Within HSE06 + transition-state theory with r²SCAN prefactors, an O vacancy in amorphous InGaZnO4 of low density (5.53 g/cm³) (168-atom sample no. 3) (remark: a learned potential made the glass; not checked against measurements; corrected for the glass's own relaxation) is found to have a lg(D / cm² s⁻¹) at 100 °C for q = +2 of -18.6, a lg(D / cm² s⁻¹) at 200 °C for q = +2 of -15.1, a lg(D / cm² s⁻¹) at 300 °C for q = +2 of -12.8 and a lg(D / cm² s⁻¹) at 400 °C for q = +2 of -11.2.